HSE predicts that manganese aluminum (MnAl) (space group Cmcm, No. 63) has a mean density of states in a window of roughly ±0.2 eV centred on E_F of 0.418 states/eV per atom, a spin polarization around the Fermi energy of -51.24 % and a maximum site-projected spin moment of 3.924 μ_B. In experiments on MnAl (τ, P4/mmm), the ordered moment is 1.94 μB (for Mn).
HISS+SOC predicts that Mo4W5 (space group P-3m1, No. 164) (strained +3% in shear between [1-100] and [0001]) has a mean density of states in a window of roughly ±0.2 eV centred on E_F of 0.283 states/eV per atom, an E(ε) − E(0) of 7.901 meV/atom and a shear stress component of 5.564 GPa.
DFT-LDA predicts that BaAs3 (space group C2/m, No. 12) has a mean density of states in a window of roughly ±0.2 eV centred on E_F of 0.126 states/eV per atom.
HSE predicts that Ir2Ni (space group P-3m1, No. 164) (uniaxial strain ε = -1% along [11-20]) has a mean density of states in a window of roughly ±0.2 eV centred on E_F of 0.508 states/eV per atom, a spin polarization around the Fermi energy of 7.70 %, a maximum site-projected spin moment of 1.260 μ_B, an E(ε) − E(0) of 2.092 meV/atom and a uniaxial stress σ (positive in tension) of -5.276 GPa.
HSE predicts that Sc4PdNi2Cu (space group R-3m, No. 166) (biaxial ε_∥ = -0.5%, (10-10) plane) has a mean density of states in a window of roughly ±0.2 eV centred on E_F of 0.472 states/eV per atom, an E(ε) − E(0) of 0.449 meV/atom and a mean in-plane stress σ_∥ (positive = tensile) of -0.848 GPa.
HSE gives YAu4In (space group Cmmm, No. 65) a mean density of states in a window of roughly ±0.2 eV centred on E_F of 0.293 states/eV per atom.
mBEEF predicts that HfNiBi (space group F-43m, No. 216) (biaxial ε_∥ = +1.5%, (110) plane) has a mean density of states in a window of roughly ±0.2 eV centred on E_F of 0.570 states/eV per atom, a mean Fermi velocity ⟨v_F⟩ of 4.958 10⁵ m/s, an E(ε) − E(0) of 4.856 meV/atom and a mean in-plane stress σ_∥ (positive = tensile) of 2.421 GPa.
r²SCAN+rVV10 gives CoPt5 (space group P4/mmm, No. 123) a mean density of states in a window of roughly ±0.2 eV centred on E_F of 1.132 states/eV per atom, a spin polarization around the Fermi energy of -24.04 % and a maximum site-projected spin moment of 2.240 μ_B.
GGA-PBEsol predicts that Ta2NiIrPt2Zn2 (space group C222, No. 21) (biaxial ε_∥ = -1.6%, (001) plane) has a mean density of states in a window of roughly ±0.2 eV centred on E_F of 0.595 states/eV per atom, an E(ε) − E(0) of 9.984 meV/atom and a mean in-plane stress σ_∥ (positive = tensile) of -6.994 GPa.
r²SCAN-L predicts that Ti5Pd (space group P4/mmm, No. 123) has a mean density of states in a window of roughly ±0.2 eV centred on E_F of 1.236 states/eV per atom.
vdW-DF3-opt2 gives NbIrCuPt (space group Pmmm, No. 47) a mean density of states in a window of roughly ±0.2 eV centred on E_F of 0.926 states/eV per atom and a mean Fermi velocity ⟨v_F⟩ of 3.159 10⁵ m/s.
WC gives Zr2Ge (space group P4/nmm, No. 129) a mean density of states in a window of roughly ±0.2 eV centred on E_F of 0.658 states/eV per atom.
GGA-PBEsol predicts that MoNiCuAl (space group F-43m, No. 216) has a mean density of states in a window of roughly ±0.2 eV centred on E_F of 1.157 states/eV per atom, a mean Fermi velocity ⟨v_F⟩ of 2.154 10⁵ m/s, a spin polarization around the Fermi energy of 25.28 %, a Hill-averaged shear modulus G_H of 30.87 GPa, a Hill Young's modulus E_H of 87.88 GPa and a second-order elastic constant C11 of 194.0 GPa.
r²SCAN+SOC predicts that SrPt2Cu3 (space group P6/mmm, No. 191) has a mean density of states in a window of roughly ±0.2 eV centred on E_F of 0.398 states/eV per atom.
HSE gives PtGe (space group C2/m) (at 2 GPa) a mean density of states in a window of roughly ±0.2 eV centred on E_F of 0.315 states/eV per atom.
SCAN+rVV10 predicts that Zn3CoN (space group P4/mmm, No. 123) has a mean density of states in a window of roughly ±0.2 eV centred on E_F of 0.255 states/eV per atom, a spin polarization around the Fermi energy of -14.41 % and a maximum site-projected spin moment of 0.845 μ_B.
AM05 predicts that Pt2MgGa (space group P4/mmm, No. 123) (at the lattice parameters of Pt2AgGa) has a mean density of states in a window of roughly ±0.2 eV centred on E_F of 0.250 states/eV per atom and a mean Fermi velocity ⟨v_F⟩ of 8.666 10⁵ m/s.
r²SCAN gives Pt2CuAl (space group P4mm) a mean density of states in a window of roughly ±0.2 eV centred on E_F of 0.319 states/eV per atom, a mean Fermi velocity ⟨v_F⟩ of 5.616 10⁵ m/s, a Drude plasma energy ħω_p averaged over directions of 4.888 eV, an in-plane Drude plasma frequency of 5.584 eV, an intraband plasma energy for polarisation parallel to the c axis of 3.054 eV and a product of resistivity and electron mean free path, averaged over directions of 13.69 10⁻¹⁶ Ω m².
LDA (VWN) gives CoAuIn3 (space group P3m1, No. 156) a mean density of states in a window of roughly ±0.2 eV centred on E_F of 0.357 states/eV per atom.
WC predicts that Ba2Au (space group P-3m1, No. 164) has a mean density of states in a window of roughly ±0.2 eV centred on E_F of 0.667 states/eV per atom, a mean Fermi velocity ⟨v_F⟩ of 5.004 10⁵ m/s, a Drude plasma energy ħω_p averaged over directions of 3.283 eV, an in-plane Drude plasma frequency of 3.173 eV, an intraband plasma energy for polarisation parallel to the c axis of 3.494 eV and a product of resistivity and electron mean free path, averaged over directions of 24.55 10⁻¹⁶ Ω m².
HSE gives manganese disilicide (MnSi2) (space group I4/mcm, No. 140) a mean density of states in a window of roughly ±0.2 eV centred on E_F of 0.303 states/eV per atom.
vdW-DF-cx predicts that LaNiAl (space group P-62m, No. 189) has a mean density of states in a window of roughly ±0.2 eV centred on E_F of 0.745 states/eV per atom.
TM gives LaEuPo2 (space group P4/mmm, No. 123) (strained +2.25% in shear between [001] and [100]) a mean density of states in a window of roughly ±0.2 eV centred on E_F of 0.514 states/eV per atom, a mean Fermi velocity ⟨v_F⟩ of 5.332 10⁵ m/s, a spin polarization around the Fermi energy of 21.70 %, a maximum site-projected spin moment of 6.525 μ_B, an E(ε) − E(0) of 0.562 meV/atom and a shear stress component of 0.237 GPa.
HLE17 gives FePt2 (space group Immm, No. 71) a mean density of states in a window of roughly ±0.2 eV centred on E_F of 0.592 states/eV per atom, a mean Fermi velocity ⟨v_F⟩ of 5.004 10⁵ m/s, a spin polarization around the Fermi energy of -53.83 % and a maximum site-projected spin moment of 3.268 μ_B.
GGA-PBEsol predicts that CrCu3As2 (space group P-4m2) has a mean density of states in a window of roughly ±0.2 eV centred on E_F of 0.518 states/eV per atom, a spin polarization around the Fermi energy of 41.79 %, a Hill-averaged shear modulus G_H of 30.88 GPa, a Hill Young's modulus E_H of 85.51 GPa, a second-order elastic constant C11 of 184.1 GPa and a second-order elastic constant C12 of 72.02 GPa.
HISS predicts that CaCo2SiSb (space group I4mm) has a mean density of states in a window of roughly ±0.2 eV centred on E_F of 0.198 states/eV per atom.
DFT-LDA gives LiMn3S4F2 (space group P-3m1, No. 164) (uniaxial strain ε = -2% along [11-20]) a mean density of states in a window of roughly ±0.2 eV centred on E_F of 0.395 states/eV per atom, a spin polarization around the Fermi energy of 61.98 % and a maximum site-projected spin moment of 4.199 μ_B.
HSE03 predicts that SrCuGa (space group P63/mmc) has a mean density of states in a window of roughly ±0.2 eV centred on E_F of 0.734 states/eV per atom.
GGA-PBEsol predicts that rock-salt gallium monotelluride (space group Fm-3m, No. 225) (strained +6.75% in shear between [001] and [110]) has a mean density of states in a window of roughly ±0.2 eV centred on E_F of 0.403 states/eV per atom, a mean Fermi velocity ⟨v_F⟩ of 11.08 10⁵ m/s and a shear stress component of 1.515 GPa.
r²SCAN+SOC gives ScSnTe (space group P4/nmm, No. 129) (at 4 gigapascals) a mean density of states in a window of roughly ±0.2 eV centred on E_F of 0.453 states/eV per atom.
DFT-LDA gives Zr2CoIr3In2 (space group C222, No. 21) (biaxial ε_∥ = +3%, (010) plane) a mean density of states in a window of roughly ±0.2 eV centred on E_F of 0.500 states/eV per atom, a spin polarization around the Fermi energy of 10.77 % and a maximum site-projected spin moment of 0.482 μ_B.
LDA (VWN) gives full-Heusler MnRh2Sb (space group Fm-3m, No. 225) a mean density of states in a window of roughly ±0.2 eV centred on E_F of 1.053 states/eV per atom, a mean Fermi velocity ⟨v_F⟩ of 2.852 10⁵ m/s, a spin polarization around the Fermi energy of -35.21 % and a maximum site-projected spin moment of 3.711 μ_B.